DFT results

r2SCAN on r2SCAN+rVV10 geometries gives a surface O atom (bonded to 3 Al, and to Ta of the adsorbate; level with the adsorbate-free surface's top heavy atom; one of 3 alike) beside intact adsorbed TaF5 on bare α-Al2O3(0001) (coverage 0.73 per nm²) a Bader atomic charge q(O) in the electronic ground state of -1.56 e, a final-state Bader charge of O, including the core-hole charge of -0.92 e and an initial-state O 1s CLS range over like atoms (max − min) of 0.36 eV.